Calculated properties

The etch step (*Ge)2(*GeH)Ge(NH2) + HF(g) → (*Ge)2GeF(NH2) + *GeH2 (HF breaking the Ge-Ge dimer bond) on Ge(100)(2×1) with two H atoms per dimer (one on each Ge) (cell area 1.28 nm²) was studied in transition-state theory on HSE06-D3(BJ)//r2SCAN+rVV10 (remark: r2SCAN+rVV10 missed its lab check on barriers; a higher saddle may lie on the way), where its log10 of the rate of crossing the barrier in s⁻¹ (from the gas at 1 Torr, per free site, 250 °C) equals -5.3, its log10 of the rate of crossing the barrier in s⁻¹ (from the gas at 1 Torr, per free site, 600 °C) equals -1.8, its log10 of the rate constant of crossing the barrier in s⁻¹ (from the adsorbed state, 25 °C) equals -12.9, its log10 of the rate constant of crossing the barrier in s⁻¹ (from the adsorbed state, 250 °C) equals -1.6 and its log10 of the rate constant of crossing the barrier in s⁻¹ (from the adsorbed state, 600 °C) equals 4.5.
The etch step (*O)SiF3 + Cl(g) → *O• + SiClF3(g) (Cl• breaking the last Si-O back bond, from the Si side; once the site has reacted with 1 HF) on a-SiO₂ with 4.1 F/nm² (four-coordinate silicon site, initial bond distances 1.56, 1.56 and 1.57 Å to fluorine and 1.60 Å to oxygen, 1.45 nm² cell) was studied in transition-state theory on rev-vdW-DF2//r2SCAN+rVV10 (remark: r2SCAN+rVV10 missed its lab check on barriers; one patch of a glass that a learned potential made; one site of one small amorphous model; semilocal DFT tends to lower or remove radicals' barriers; the products lie above the transition state; the surface is metastable, as it has a lower form; without the halogen atom's spin-orbit coupling), where its log10 of the rate of crossing the barrier in s⁻¹ (from the gas at 1 Torr, per free site, 25 °C) equals -8.0, its log10 of the rate of crossing the barrier in s⁻¹ (from the gas at 1 Torr, per free site, 250 °C) equals -2.9 and its log10 of the rate of crossing the barrier in s⁻¹ (from the gas at 1 Torr, per free site, 600 °C) equals -0.1.
Within transition-state theory on HSE06-D3(BJ)//r2SCAN+rVV10 with a ωB97M-V cluster correction, the etch step (*N)Si(OH)3 + H2O(g) → *NH + Si(OH)4(g) (H2O breaking the last Si-N back bond; once the site has reacted with 2 H2O) on β-Si3N4(0001) with 6.0 OH and 6.0 NH per nm² (1.50 nm² cell) (remark: r2SCAN+rVV10 missed its lab check on barriers; the reference surface relaxed to a lower form; the surface is metastable, as it has a lower form) is found to have a log10 of the rate of crossing the barrier in s⁻¹ (from the gas at 1 Torr, per free site, 25 °C) of -22.0, a log10 of the rate of crossing the barrier in s⁻¹ (from the gas at 1 Torr, per free site, 250 °C) of -12.0, a log10 of the rate of crossing the barrier in s⁻¹ (from the gas at 1 Torr, per free site, 600 °C) of -6.5, a log10 of the rate constant of crossing the barrier in s⁻¹ (from the adsorbed state, 25 °C) of -20.4, a log10 of the rate constant of crossing the barrier in s⁻¹ (from the adsorbed state, 250 °C) of -6.4 and a log10 of the rate constant of crossing the barrier in s⁻¹ (from the adsorbed state, 600 °C) of 1.1.
Within transition-state theory on HSE06-D3(BJ)//r2SCAN+rVV10, the reaction Ge2H6(g) → Ge2H5* + H* (dissociative adsorption) at two top atoms that face each other across a trough (bare Si and bare Si) on Si(110) with H termination away from the reaction site (1.25 nm² supercell) (remark: r2SCAN+rVV10 missed its lab check on barriers; a barrierless path may exist) is found to have a log10 of the rate of crossing the barrier in s⁻¹ (from the gas at 1 Torr, per free site, 400 °C) of 4.2, a log10 of the rate of crossing the barrier in s⁻¹ (from the gas at 1 Torr, per free site, 600 °C) of 3.6, a log10 of the rate of crossing the barrier in s⁻¹ (from the gas at 1 Torr, per free site, 800 °C) of 3.2, a log10 of the rate of crossing the barrier in s⁻¹ (from the gas at 1 Torr, per free site, 1000 °C) of 3.0, a log10 of the rate constant of crossing the barrier in s⁻¹ (from the adsorbed state, 400 °C) of 11.9 and a log10 of the rate constant of crossing the barrier in s⁻¹ (from the adsorbed state, 600 °C) of 12.0.